Calculated properties

formula  system  theory  molar reaction entropy ΔrS at T = 298 K and p = 1 bar [J/(mol K)]  ZPE correction to ΔH_rxn [kJ/mol]
the gas-phase ligand exchange SiCl(CH3)3 + Zn(C2H5)2 → SiCl(CH2CH3)(CH3)2 + Zn(C2H5)(CH3)  -  ωB97X-D3(BJ)  15.5  -0.5
gas-phase reaction SiCl3(CH2CH2CH3) + Si(NH2)4 → Si(NH2)3(NHSiCl2(CH2CH2CH3)) + HCl  second reactant: a molecular model of an amino group; surface modeled: silicon nitride  ωB97X-D3(BJ)  -24.9  -9.6
the gas-phase protolysis SiF4 + HI → SiF3I + HF  -  ωB97X-D3(BJ)  11.5  4.5
SiH3N(CH3)2 + Al(C2H5)3 → SiH2(CH2CH3)(N(CH3)2) + AlH(C2H5)2 (ligand exchange, gas phase)  -  ωB97X-D3(BJ)  3.2  0.3
gas-phase reaction HF + Si(OCH3)(OSiH3)3 → Si(OH)(OSiH3)3 + CH3F  second reactant: a molecular model of a methoxy group; surface modeled: silica  ωB97X-D3(BJ)  15.5  3.4
the gas-phase protolysis MoOF4 + HI → MoOF3I + HF  -  ωB97X-D3(BJ)  9.7  5.5
gas-phase reaction Ru(C6H6) + Si(OH)(NH2)3 → RuH(OSi(NH2)3)(C6H6)  second reactant: a molecular model of a silanol on nitride; surface modeled: silicon nitride  ωB97X-D3(BJ) (ωB97X-V for some structures)  -183.2  1.7
the gas-phase silylation Cu(Me-amd) + SiH4 → Cu(SiH3) + HMe-amd  HMe-amd: N,N'-dimethylacetamidine, Me-amd: N,N'-dimethylacetamidinate  ωB97X-D3(BJ)  24.1  11.7
gas-phase protolysis Cu(iPr-amd) + CH3OH → Cu(CH3O) + HiPr-amd  HiPr-amd: N,N'-diisopropylacetamidine, iPr-amd: N,N'-diisopropylacetamidinate  ωB97X-D3(BJ)  14.0  2.4
vapor-phase conversion of RhCl(CO)2 to Rh(N(CH3)2)(CO)2 by ligand exchange with SiH3N(CH3)2 (byproduct SiH3Cl)  -  ωB97X-D3(BJ)  -20.7  -1.3
gas-phase formation of BHCl2 and BH2Cl from BCl3 and BH3 via ligand exchange  -  ωB97X-D3(BJ)  24.5  5.7
the gas-phase oxidative addition Rh(Me-amd)(CO)2 + SiH4 → RhH(Me-amd)(SiH3)(CO)2  Me-amd: N,N'-dimethylacetamidinate  ωB97X-D3(BJ)  -135.5  6.0
gas-phase reaction CH3C(O)OH + Si(OH)(OSiH3)3 → H2O + Si(OSiH3)3(OC(O)(CH3))  second reactant: a molecular model of a lone silanol; surface modeled: silica  ωB97X-D3(BJ)  -48.9  -3.8
gas-phase protolysis Ru(CH3)Cp(CO)2 + HCl → RuCpCl(CO)2 + CH4  -  ωB97X-D3(BJ)  -1.2  6.1
gas-phase formation of MoHI3 and AlH2I from MoI4 and AlH3 via ligand exchange  -  ωB97X-D3(BJ)  39.0  3.4
gas-phase reaction Ru(tmm)(CO)2 + Si(OH)3(Si(OH)3) → Ru(Si(OH)3)2(tmm)(CO)2  second reactant: a molecular model of an oxygen vacancy, which is an Si-Si bond; surface modeled: silica; tmm: trimethylenemethane  ωB97X-D3(BJ)  -225.6  13.7